First-principles data

RPBE//r2SCAN+rVV10 gives the reaction PH2C(CH3)3(g) → PH2* + C(CH3)3* (dissociative adsorption; the two halves go to the two atoms of one dimer) at whichever two nearby dimer atoms give the lowest path (bare Ge and bare Ge) on clean Ge(001)-(2×1) (2.56 nm² surface cell) (remark: not checked against measurements) an adsorption energy before reaction, E(adsorbed) − E(separated) of -0.47 eV and a product energy referenced to the separated reactants of -0.78 eV.
RPBE//r2SCAN+rVV10 predicts that the reaction BH3 → BH2* + H* (dissociative adsorption) on adsorbate-free Al(111) (1.10 nm² surface cell) (remark: not checked against measurements) has an adsorption energy before reaction, E(adsorbed) − E(separated) of -1.07 eV and a product energy referenced to the separated reactants of -0.19 eV.
HSE06-D3(BJ)//r2SCAN+rVV10 with a CCSD(T) cluster correction gives the etch step (*Si)Si(OH)3 + H(g) → *Si• + SiH(OH)3(g) (H• breaking the last Si-Si back bond) on H-covered Si(111) with one adatom bound to each topmost Si (1.15 nm² surface cell) (remark: not checked against measurements) an E_ads = E(surface + reactant) − E(surface) − E(reactant) of -0.01 eV, a ΣE(isolated products) − ΣE(isolated reactants) of -0.95 eV, an energy of reaction from infinitely separated reactants to surface-bound products prior to desorption of -1.30 eV and an E_des of the gaseous product of 0.35 eV.
HSE06-D3(BJ)//r2SCAN+rVV10 gives the reaction O-H* + TaCl5 → O-TaCl4* + HCl (first ligand exchange) on hydroxylated (0001) slab of hexagonal La2O3 bearing 10.0 OH per square nanometer of surface (1.20 nm² surface cell) (remark: not checked against measurements; other bonds change too) an adsorption energy before reaction, E(adsorbed) − E(separated) of -4.46 eV.
r2SCAN+rVV10 predicts that the reaction Ge-O-H* + TiCl4 → Ge-O-TiCl3* + HCl (next cycle's ligand exchange; following O-H* + GeCl4 → O-GeCl3* + HCl and then O-GeCl3* + H2O → O-GeCl2(OH)* + HCl and then O-GeCl2(OH)* + H2O → O-GeCl(OH)2* + HCl and then O-GeCl(OH)2* + H2O → O-Ge(OH)3* + HCl; the grafted Ge is bonded to one O of the surface) on α-cristobalite SiO2(101) with a single-silanol density of 4.9 nm⁻² (1.63 nm² supercell) (remark: not checked against measurements) has an E(pre-reaction complex) − E(surface) − E(gas-phase reactant) of -0.82 eV, a final-state energy with the by-product desorbed, referenced to the isolated reactants of -0.25 eV, a net energy change for adsorption plus surface reaction, starting from separated reactants and excluding product desorption of -0.77 eV and an energy of desorption of the volatile reaction product of 0.52 eV.
r2SCAN+rVV10 predicts that the etch step (*N)ZrF3 + HF(g) → *NH + ZrF4(g) (HF breaking the last Zr-N back bond; once the site has reacted with 2 HF; Zr in place of the reacting Si atom; the site also has a dative bond to *NH2) on β-Si3N4(0001) with NH2 and NH coverages of 6.0 and 6.0 nm⁻² (1.50 nm² surface cell) (remark: not checked against measurements) has an E_ads = E(surface + reactant) − E(surface) − E(reactant) of -0.88 eV.
rev-vdW-DF2//r2SCAN+rVV10 gives the reaction O-H* + ZnEt2 → O-ZnEt* + C2H6 (first ligand exchange) on TiN(111), with a full layer of O in the places of the next N, and H on one O in three (0.93 nm² cell) (remark: not checked against measurements) an adsorption energy before reaction, E(adsorbed) − E(separated) of -0.56 eV, an energy change on going from the separated reactants to the separated products of -1.58 eV, a best-site reaction energy including product desorption, from separated reactants to separated products (best of the sites found) of -1.64 eV, an E_rxn with the gaseous product still adsorbed, relative to the separated reactants of -1.87 eV and a desorption energy of the volatile product of 0.28 eV.
HSE06-D3(BJ)//r2SCAN+rVV10 gives the etch step *GaF + HF(g) → *GaF-F + H (on 1 Sb), where F is shared with Ga (HF splitting its H-F bond; once the site has reacted with 1 HF) on bare (110) surface of GaSb (1.58 nm² surface cell) (remark: not checked against measurements) an E_ads = E(surface + reactant) − E(surface) − E(reactant) of -0.68 eV and a relative energy of the product (separated reactants = 0) of -0.24 eV.
RPBE//r2SCAN+rVV10 gives the etch step *TiF3 + HF(g) → *TiF3-F + H (on 1 O), where F is shared with Ti, Sr and Sr (HF splitting its H-F bond; once the site has reacted with 3 HF) on tetragonal SrTiO3(001) (clean, TiO2-terminated) (1.21 nm² surface cell) (remark: not checked against measurements) an E_ads of the reactant prior to reaction (more negative = stronger binding) of -0.34 eV.
RPBE//r2SCAN+rVV10 predicts that the etch step (*N)(*O)2SiF + HF(g) → (*N)(*O)SiF2 + *OH (HF breaking the Si-O back bond) on amorphous Si2N2O terminated with 1.7 NH2, 3.4 OH and 3.4 NH groups per nm² (at the Si initially bonded to F (1.59 Å), O (1.62 Å), O (1.62 Å) and N (1.70 Å), breaking its 1.62 Å bond, 1.18 nm² cell) (remark: not checked against measurements; one patch of a glass that a learned potential made; one site of one small amorphous model; the surface is metastable, as it has a lower form) has an E_ads = E(surface + reactant) − E(surface) − E(reactant) of -0.48 eV and a reaction energy at the most favourable site found (product relative to separated reactants) of -0.04 eV.
ωB97M-V//r2SCAN+rVV10 predicts that the ligand transfer O* + SiF4 → O-SiF3* + F*, which hands F to a top Hf atom (originally bonded to 6 O) on bare (-111) surface of monoclinic HfO2 (1.31 nm² surface cell) (remark: not checked against measurements) has an E_ads of the reactant prior to reaction (more negative = stronger binding) of -2.14 eV, an energy of reaction, separated reactants to product of -2.08 eV and a reaction energy relative to the separated reactants, at the most favorable site found of -2.24 eV.
ωB97M-V//r2SCAN+rVV10 predicts that the ligand transfer Cl* + HBr → Br* + HCl, which hands Br to a top Cu atom (originally bonded to 3 Cl) on (110) surface of CuCl (1.60 nm² surface cell) (remark: not checked against measurements; the whole slab distorted, so it may not be the real surface) has an E_ads of the reactant prior to reaction (more negative = stronger binding) of -0.29 eV, an energy change of reaction, separated reactants to products after desorption of -0.27 eV, an energy change from the separated reactants to the products as adsorbed, desorption not included of -0.56 eV and an energy to desorb the gaseous product of 0.28 eV.
r2SCAN+rVV10 gives the reaction TiCl4 → TiCl3* + Cl* (dissociative adsorption) on adsorbate-free W(110) (1.13 nm² surface cell) (remark: not checked against measurements; a more strongly bound state lies off this path) an adsorption energy before reaction, E(adsorbed) − E(separated) of -3.62 eV.
HSE06-D3(BJ)//r2SCAN+rVV10 predicts that the reaction O-H* + InCp → O-In* + CpH (first ligand exchange) on rutile SnO2(110), hydroxylated with 4.7 terminal OH/nm² and 4.7 bridging OH/nm² (1.29 nm² surface cell) (remark: not checked against measurements; a bond of the adsorbed molecule has already changed; its electronic state is in doubt; sensitive to the slab's thickness) has an adsorption energy before reaction, E(adsorbed) − E(separated) of -0.98 eV.
HSE06-D3(BJ)//r2SCAN+rVV10 predicts that the reaction PH3(g) → PH2* + H* (dissociative adsorption; PH2 goes to the Ga atom and H to the P atom) at two bonded surface atoms (bare Ga and bare P) on clean GaAs(110) (1.35 nm² cell) (remark: not checked against measurements) has an adsorption energy before reaction, E(adsorbed) − E(separated) of -0.97 eV and a product energy referenced to the separated reactants of -1.05 eV.
r2SCAN+rVV10 predicts that the reaction O-H* + SiH3(NiPr2) → O-SiH3* + HNiPr2 (first ligand exchange) on hydroxylated monoclinic ZrO2(-111), with 2.3 terminal OH, 2.3 bridging OH and 2.3 H2O per nm² (1.33 nm² cell) (remark: not checked against measurements; other bonds change too) has an adsorption energy before reaction, E(adsorbed) − E(separated) of -1.10 eV, an energy change on going from the separated reactants to the separated products of -0.46 eV, an E_rxn with the gaseous product still adsorbed, relative to the separated reactants of -1.41 eV and a desorption energy of the volatile product of 0.96 eV.